Compound  Case  Method  Remark  Result
hydrolytic Si–N scission mediated by aqueous H2SO4 in a Si(NH2)3-N(SiH3)2 cluster representing silicon nitride  extra explicit H2O: 3, etchant: 1 mol/L, preassociated, mechanism: associative  PBE0-D3(BJ)/SMD//B3LYP-D4  this method missed its lab check  Gibbs energy of the fourth transition state relative to the separated reactants (Si-N breaks, 25 °C) -34.9 kJ/mol; Gibbs energy of the product complex relative to the separated reactants (25 °C) -127.3 kJ/mol
H2NCH2CH2NH2-assisted aqueous reaction Si(NHSiH3)2F-NHSiH3 + H2O (Si–N cleavage, silicon nitride cluster model)  plus 3 explicit H2O, etchant conc. 1 M, proceeding associatively  r2SCAN-D4/SMD//B3LYP-D4  this method missed its lab check  Gibbs energy of the fourth transition state relative to the separated reactants (Si-N breaks and H transfer, 25 °C) 4.9 kJ/mol; Gibbs energy of the product complex relative to the separated reactants (25 °C) -24.1 kJ/mol
aqueous cleavage of the Si-Si bond of SiH(NH2)2-SiH3 (a cluster model of silicon-rich nitride) by HF2⁻  plus 3 explicit H2O, etchant conc. 1 M, proceeding associatively  PBE0-D3(BJ)/SMD//B3LYP-D4  this method missed its lab check  Gibbs energy of the fourth transition state relative to the separated reactants (H transfer, 25 °C) 1.5 kJ/mol; Gibbs energy of the product complex relative to the separated reactants (25 °C) -110.5 kJ/mol
Si-N hydrolysis step in acidic wet etching of SiCN (modeled by the Si(NH2)3-NHSi(CH3)3 cluster) with aqueous H3O⁺  plus 3 explicit H2O, etchant conc. 1 M, proceeding associatively  ωB97M-V/C-PCM//B3LYP-D4  this method missed its lab check; in ωB97M-V/SMD it lies below a neighboring minimum, so is no barrier from that side  Gibbs energy of the fourth transition state relative to the separated reactants (H transfer, 25 °C) -33.5 kJ/mol
oxidation of the Ge–Te bond in the GeTe cluster model GeH2(OH)-TeGeH3 by H2O2 in aqueous solution  stepwise oxidative pathway, 1 M etchant, 3 added explicit waters  r2SCAN-D4/SMD//B3LYP-D4  this method missed its lab check  Gibbs energy of the fourth transition state relative to the separated reactants (2 H transfers, 25 °C) -148.3 kJ/mol; Gibbs energy of the fourth intermediate relative to the separated reactants (with the bond whole after the oxidant has split, 25 °C) -160.6 kJ/mol; Gibbs energy of the fifth transition state relative to the separated reactants (Ge-O forms, Ge-Te breaks and Te-O breaks, 25 °C) -133.8 kJ/mol; Gibbs energy of the product complex relative to the separated reactants (25 °C) -216.9 kJ/mol
aqueous-phase scission of the silicon–oxygen bond in Si(OSiH3)2F-OSiH3 (a molecular model for SiO2) by NH3  plus 3 explicit H2O, etchant conc. 1 M, proceeding associatively  ωB97M-V/C-PCM//B3LYP-D4  this method missed its lab check; the vibrations don't confirm a saddle  Gibbs energy of the fourth transition state relative to the separated reactants (Si-O breaks, 25 °C) 74.0 kJ/mol
aqueous cleavage of the Si-N bond of Si(NH2)2(OH)-NHSiH3 (a cluster model of silicon nitride) by water (helped by NH4⁺)  plus 3 explicit H2O, etchant conc. 1 M, proceeding associatively  LC-ωPBE-D3(BJ)/SMD//B3LYP-D4  this method missed its lab check  Gibbs energy of the fourth transition state relative to the separated reactants (Si-N breaks, 25 °C) 7.2 kJ/mol; Gibbs energy of the product complex relative to the separated reactants (25 °C) -59.0 kJ/mol
aqueous cleavage of the Hf-O bond of Hf(OH)3-OTi(OH)3 (a cluster model of doped or mixed HfO2) by HF2⁻  3 additional explicit H₂O, etchant at 1 mol L⁻¹, path starting with binding of the new group at the metal center  ωB97M-V/C-PCM//B3LYP-D4  this method missed its lab check; includes the metal's uptake of water; the metal may hold too few waters; forms with a further bridge, which can be much lower, were left out  Gibbs energy of the fourth transition state relative to the separated reactants (Hf-O breaks, 25 °C) -81.3 kJ/mol; Gibbs energy of the product complex relative to the separated reactants (25 °C) -125.4 kJ/mol
Si–N bond cleavage in the silicon nitride cluster model Si(NH2)3-N(SiH3)2 by HF with HCl in aqueous solution  extra explicit H2O: 3, etchant: 1 mol/L, preassociated, mechanism: associative  ωB97M-V/C-PCM//B3LYP-D4  this method missed its lab check  Gibbs energy of the fourth transition state relative to the separated reactants (Si-F forms, 25 °C) -60.4 kJ/mol; Gibbs energy of the fourth intermediate relative to the separated reactants (adduct, 25 °C) -169.0 kJ/mol; Gibbs energy of the fifth transition state relative to the separated reactants (2 H transfers, 25 °C) -77.7 kJ/mol; Gibbs energy of the fifth intermediate relative to the separated reactants (adduct, 25 °C) -101.6 kJ/mol; Gibbs energy of the sixth transition state relative to the separated reactants (Si-N breaks, 25 °C) -91.0 kJ/mol; Gibbs energy of the product complex relative to the separated reactants (25 °C) -192.3 kJ/mol
silicon nitride Si-N hydrolysis (aqueous, H2PO4⁻-assisted, cluster model Si(NHSiH3)2(NH2)-NH2)  plus 3 explicit H2O, etchant conc. 1 M, proceeding associatively  PBE0-D3(BJ)/SMD//B3LYP-D4  this method missed its lab check; in ωB97M-V/SMD it lies below a neighboring minimum, so is no barrier from that side  Gibbs energy of the fourth transition state relative to the separated reactants (H transfer, 25 °C) -9.7 kJ/mol
aqueous Si–O scission in a Si(OSiH3)2F-OSiH3 cluster used to model SiO2 (H2O as the attacking species, H2PO4⁻ as the assisting anion)  plus 3 explicit H2O, etchant conc. 1 M, proceeding associatively  r2SCAN-D4/SMD//B3LYP-D4  this method missed its lab check  Gibbs energy of the fourth transition state relative to the separated reactants (Si-O breaks, 25 °C) 51.5 kJ/mol; Gibbs energy of the product complex relative to the separated reactants (25 °C) 25.3 kJ/mol
Si-O bond breaking by H2O, with assistance from H2SO4, in the water-solvated SiF3-OSi(OH)3 cluster model of SiO2  extra explicit H2O: 3, etchant: 1 mol/L, preassociated, mechanism: associative  ωB97M-V/SMD//B3LYP-D4  this method missed its lab check; the vibrations don't confirm a saddle  Gibbs energy of the fourth transition state relative to the separated reactants (Si-O breaks, 25 °C) 43.2 kJ/mol
oxidation of the Ge–Sn bond in the GeSn cluster model GeF3-SnH3 by H2O2 in aqueous solution  stepwise oxidative pathway, 1 M etchant, 3 added explicit waters  r2SCAN-D4/SMD//B3LYP-D4  this method missed its lab check  Gibbs energy of the fourth transition state relative to the separated reactants (Sn-O forms and Sn-O breaks, 25 °C) 57.5 kJ/mol; Gibbs energy of the fourth intermediate relative to the separated reactants (with the bond broken and nothing in its place, 25 °C) 35.2 kJ/mol; Gibbs energy of the fifth transition state relative to the separated reactants (Ge-O forms and O-O breaks, 25 °C) 52.3 kJ/mol; Gibbs energy of the product complex relative to the separated reactants (25 °C) -366.5 kJ/mol
aqueous cleavage of the Si-N bond of Si(NH2)2(OH)-NHSiH3 (a cluster model of silicon nitride) by NH2OH (by its O)  plus 3 explicit H2O, etchant conc. 1 M, proceeding associatively  PBE0-D3(BJ)/SMD//B3LYP-D4  this method missed its lab check  Gibbs energy of the fourth transition state relative to the separated reactants (Si-N breaks, 25 °C) 39.6 kJ/mol; Gibbs energy of the product complex relative to the separated reactants (25 °C) -25.0 kJ/mol
hydrolytic Si–N scission mediated by aqueous H3PO4 in a Si(NH2)3-NH2 cluster representing silicon nitride  plus 3 explicit H2O, etchant conc. 1 M, proceeding associatively  ωB97M-V/C-PCM//B3LYP-D4  this method missed its lab check  Gibbs energy of the fourth transition state relative to the separated reactants (Si-N breaks, 25 °C) -29.6 kJ/mol; Gibbs energy of the product complex relative to the separated reactants (25 °C) -110.3 kJ/mol
cleavage of the Ti–O bond by H2O2 (O–O bond retained) in water for the Ti(OH)2F-OTi(OH)3 cluster model of TiO2  3 additional explicit H₂O, etchant at 1 mol L⁻¹, path starting with binding of the new group at the metal center  ωB97M-V/C-PCM//B3LYP-D4  this method missed its lab check; includes the metal's uptake of water; the metal may hold too few waters; forms with a further bridge, which can be much lower, were left out  Gibbs energy of the fourth transition state relative to the separated reactants (H transfer, 25 °C) -1.3 kJ/mol; Gibbs energy of the fourth intermediate relative to the separated reactants (with the bond whole and a new group other than water on the metal, 25 °C) -47.1 kJ/mol; Gibbs energy of the fifth transition state relative to the separated reactants (Ti-O breaks, 25 °C) -14.8 kJ/mol; Gibbs energy of the product complex relative to the separated reactants (25 °C) -19.1 kJ/mol
oxidation of the Ge–Si bond in the SiGe cluster model Ge(OH)3-SiH3 by H2O2 in aqueous solution  stepwise oxidative pathway, 1 M etchant, 3 added explicit waters  ωB97M-V/C-PCM//B3LYP-D4  this method missed its lab check; in ωB97M-V/SMD it lies below a neighboring minimum, so is no barrier from that side  Gibbs energy of the fourth transition state relative to the separated reactants (Si-O breaks and H transfer, 25 °C) 7.3 kJ/mol
Si-N cleavage reaction in silicon nitride wet etching by aqueous OH⁻ (model cluster Si(NH2)(OH)2-NHSiH3)  plus 3 explicit H2O, etchant conc. 1 M, proceeding associatively  r2SCAN-D4/SMD//B3LYP-D4  this method missed its lab check; in ωB97M-V/SMD it lies below a neighboring minimum, so is no barrier from that side  Gibbs energy of the fourth transition state relative to the separated reactants (H transfer, 25 °C) 24.1 kJ/mol; Gibbs energy of the fifth transition state relative to the separated reactants (Si-N breaks and H transfer, 25 °C) 29.5 kJ/mol
Si–N bond cleavage in the silicon nitride cluster model Si(NH2)3-NH2 by HF with H3PO4 in aqueous solution  extra explicit H2O: 3, etchant: 1 mol/L, preassociated, mechanism: associative  PBE0-D3(BJ)/SMD//B3LYP-D4  this method missed its lab check  Gibbs energy of the fourth transition state relative to the separated reactants (Si-N breaks, 25 °C) -106.4 kJ/mol; Gibbs energy of the product complex relative to the separated reactants (25 °C) -163.5 kJ/mol
aqueous cleavage of the Si-N bond of SiF3-NHSiH3 (a cluster model of silicon nitride) by water (helped by NH4⁺)  plus 3 explicit H2O, etchant conc. 1 M, proceeding associatively  LC-ωPBE-D3(BJ)/SMD//B3LYP-D4  this method missed its lab check; no saddle was found, so a constrained structure stands in for it  Gibbs energy of the fourth transition state relative to the separated reactants (Si-N breaks, 25 °C) 5.3 kJ/mol
Si–O bond cleavage in the silicon oxynitride cluster model Si(NH2)2(OH)-OSiH3 by HF together with H3O⁺ in aqueous solution  extra explicit H2O: 3, etchant: 1 mol/L, preassociated, mechanism: associative  ωB97M-V/C-PCM//B3LYP-D4  this method missed its lab check; in ωB97M-V/SMD it lies below a neighboring minimum, so is no barrier from that side  Gibbs energy of the fourth transition state relative to the separated reactants (2 H transfers, 25 °C) -88.9 kJ/mol; Gibbs energy of the fifth transition state relative to the separated reactants (H transfer, 25 °C) -91.1 kJ/mol
aqueous cleavage of the Si-N bond of Si(NH2)2F-NHSiH3 (a cluster model of silicon nitride) by acetic acid  plus 3 explicit H2O, etchant conc. 1 M, proceeding associatively  PBE0-D3(BJ)/SMD//B3LYP-D4  this method missed its lab check  Gibbs energy of the fourth transition state relative to the separated reactants (Si-O forms, 25 °C) -8.7 kJ/mol; Gibbs energy of the fourth intermediate relative to the separated reactants (adduct, 25 °C) -39.6 kJ/mol; Gibbs energy of the fifth intermediate relative to the separated reactants (adduct, 25 °C) -8.0 kJ/mol; Gibbs energy of the sixth transition state relative to the separated reactants (H transfer, 25 °C) -6.0 kJ/mol; Gibbs energy of the sixth intermediate relative to the separated reactants (adduct, 25 °C) -7.4 kJ/mol; Gibbs energy of the seventh transition state relative to the separated reactants (Si-N breaks, 25 °C) 9.6 kJ/mol